amorphous HfO2 surface at a coverage of 6.7 F atoms per nm², C atom (bonded to 3 H and In; C-In 2.14 Å) of intact adsorbed InMe3, adsorbate coverage of 0.84 per nm²
functional: r2SCAN ΔSCF on r2SCAN+rVV10 geometries
remark: not checked against measurements; one small patch, and a learned potential made the glass; the surface is metastable, as it has a lower form
core-level C 1s binding-energy shift (relative to C bonded to 3 H and In in gaseous InMe3): -0.48 eV
initial-state part of the C 1s shift (relative to C bonded to 3 H and In in gaseous InMe3): 0.59 eV
final-state (screening) part of the C 1s shift (relative to C bonded to 3 H and In in gaseous InMe3): -1.07 eV

2H-molybdenum diselenide, point defect C_{i}
functional: r2SCAN+rVV10
distance from the C atom to its nearest neighbour, Se (charge +1): 1.81 Å

rutile stannic oxide (P4_2/mnm), nearest-neighbor Ta_{Sn}–Al_{Sn} pair, charge +1, spin 1/2, about Cs symmetry, nucleus: Sn with 6 O at 2.05 to 2.10 Å, 4.64 Å from the atom with the most spin, mean of 2 alike
functional: DFT-HSE06
remark: the isotropic part lacks core polarization
principal ¹¹⁹Sn hyperfine value (smallest in size): 25.8 MHz
principal ¹¹⁹Sn hyperfine value (middle in size): 30.3 MHz
principal ¹¹⁹Sn hyperfine value (largest in size): 30.5 MHz

cleavage of the Hf–O bond by H3PO4 in water for the Hf(OH)3-OHf(OH)3 cluster model of HfO2, without additional explicit water molecules, etchant 1 mol L⁻¹, route in which the metal binds the incoming group first
functional: PBE0-D3(BJ)/SMD//B3LYP-D4
remark: this method missed its lab check; in ωB97M-V/SMD it lies below a neighboring minimum, so is no barrier from that side; includes the metal's uptake of water; the metal may hold too few waters; forms with a further bridge, which can be much lower, were left out
Gibbs energy of the first transition state relative to the separated reactants (Hf-O forms, 25 °C): -30.8 kJ/mol
Gibbs energy of the second transition state relative to the separated reactants (H transfer, 25 °C): -37.3 kJ/mol
Gibbs energy of the third transition state relative to the separated reactants (H transfer, 25 °C): -62.0 kJ/mol

AlHI2 on η2-CuAl(001), Al/Cu termination, axes chosen so that b < c < a
functional: r2SCAN+rVV10//rev-vdW-DF2
remark: the same calculation in rev-vdW-DF2 missed its lab check
adsorption energy (negative if bound): -2.46 eV
formation energy (against Al(s), HI(g) and H2(g)): -3.91 eV

wurtzite AlN with 16.7% In and 16.7% La on the cation sublattice, no applied stress, one SQS realization with cell contents Al32In8La8N48
functional: r2SCAN+rVV10
density: 4.898 g/cm³
effective polar phonon frequency (perpendicular to c): 485 cm-1
effective polar phonon frequency (along c): 451 cm-1

amorphous InZnO_x (In/Zn = 5/1), O atom (neighbours Zn at 1.99 Å (which has 4 O), In at 2.11 Å (6 O), In at 2.12 Å (5 O); 3.23 Å from the defect) at an O vacancy (charge 0; the missing O was bonded to 3 In and 1 Zn; nearest metals In at 2.0 Å, In at 2.2 Å, In at 2.5 Å, Zn at 3.3 Å and In at 3.5 Å)
functional: LAK on r2SCAN geometries
remark: such values missed their lab check; a learned potential made the glass; it may ionize in a larger cell
quadrupole coupling C_Q of ¹⁷O: 4.30 MHz
field-gradient asymmetry η: 0.56

cubic zinc telluride, point defect Sb_{Zn}, net spin moment: 1 μB for charge 0, 0 μB for charge -1
functional: DFT-HSE06
remark: such energies were too low in their lab check
vertical emission energy if radiative (electron capture at charge 0): 0.17 eV
vertical photoionization energy (electron release from charge -1): 1.35 eV
vertical emission energy if radiative (hole capture at charge -1): 0.90 eV
vertical photoionization energy (hole release from charge 0): 2.08 eV

Zn2SnO4 (P4122) with 6.25% of the Sn atoms replaced by Sb (7.7×10²⁰ cm⁻³), periodically doped with neutral impurities, r2SCAN cell parameters from before doping, excluding SOC
functional: LAK on r2SCAN geometries
remark: the same calculation in HSE06 missed its lab check
optical effective mass along c (undoped host with as many electrons in rigid bands): 0.403 m_e
optical effective mass perpendicular to c (undoped host with as many electrons in rigid bands): 0.398 m_e

the aqueous cleavage of the Si-N bond of Si(NH2)3-NH2 (a cluster model of silicon nitride) by acid hydrolysis with H3O⁺, 2 further explicit waters, etchant at 1 mol/L, an alternative to the lowest path found, associative path
functional: ωB97M-V/C-PCM//B3LYP-D4
remark: this method missed its lab check; ωB97M-V's Si-N barriers are far below those from measured etch rates
Gibbs energy barrier at 25 °C (largest rise from the reactants or any minimum reached first): 30.4 kJ/mol

the gas-phase ligand exchange WH(O)F3 + BH3 → WH2(O)F2 + BH2F
functional: transition-state theory with Eckart tunneling on ωB97M-V//ωB97X-D3(BJ)
remark: not checked against measurements; in ωB97M-V at 300 °C it's limited by collisions, so only an upper bound; overstated, as the saddle lies below the reactants
log10 of the rate constant in cm³ molecule⁻¹ s⁻¹ (100 °C, high-pressure limit): -9.2
log10 of the rate constant in cm³ molecule⁻¹ s⁻¹ (200 °C, high-pressure limit): -9.2
log10 of the rate constant in cm³ molecule⁻¹ s⁻¹ (300 °C, high-pressure limit): -9.2
log10 of the rate constant in cm³ molecule⁻¹ s⁻¹ (400 °C, high-pressure limit): -9.3

ruthenium metal (P6_3/mmc), ordered alloy formed by replacing 1 out of every 16 Ru atoms with Zr, cell formula Ru15Zr, SG P-6m2, charge 0, tensile axis [0001], other σ_ij = 0
functional: DFT-PBEsol
remark: not checked against measurements; earlier instabilities weren't tested; the pure host has one before its peak
ideal tensile strength (first peak of the true stress): 35.7 GPa
engineering tensile strain at the peak stress: 12.5 %
change in the ideal tensile strength from the pure host's: -25.2 %

oxidation of the Si–C bond in low-k OSG (modeled as a Si(OH)F2-CH3 cluster) by H2SO5 in water, 3 extra explicit H2O, preassociated etchant at 1 mol/L, multistep oxidation
functional: ωB97M-V/SMD//B3LYP-D4
remark: this method missed its lab check; probably too high, as this functional overestimates saddles with a long O-O bond
Gibbs energy of the second transition state relative to the separated reactants (C-O forms, Si-C breaks, O-O breaks and 2 H transfers, 25 °C): 153.9 kJ/mol

alpha-gallium(III) nitride, nearest-neighbor Ca_{Ga}–Be_{Ga} pair, net spin moment: 1 μB for charge -1, 0 μB for charge -2
functional: HISS + one-dimensional multiphonon theory with HSE06 coupling
remark: the pair isn't bound at some charges; depends on where the coupling is taken; such values missed their lab check badly, and real capture can be far faster
direct multiphonon capture cross-section at 300 K (electron capture at charge -1): 4.6e-24 cm²

Os (P63/mmc), Pt on Os's site
functional: PBEsol on r2SCAN geometries
remark: not checked against measurements
solution energy (against bulk Pt): 0.44 eV

β-Si3N4(0001) with respective NH2 and NH surface densities of 6.0 and 6.0 nm⁻², reaction Si-N-H* + Ti(NMe2)4 → Si-N-Ti(NMe2)3* + HNMe2 (next cycle's ligand exchange; following N-H* + SiCl4 → N-SiCl3* + HCl and then N-SiCl3* + NH3 → N-SiCl2(NH2)* + HCl and then N-SiCl2(NH2)* + NH3 → N-SiCl(NH2)2* + HCl and then N-SiCl(NH2)2* + NH3 → N-Si(NH2)3* + HCl; the grafted Si is bonded to one NH of the surface), cell area 1.50 nm²
functional: HSE06-D3(BJ)//r2SCAN+rVV10
remark: not checked against measurements
adsorption energy before reaction (negative if bound): -0.78 eV
reaction energy (from the separated reactants to the separated products): -0.63 eV
reaction energy (from the separated reactants to the adsorbed products, before desorption): -0.36 eV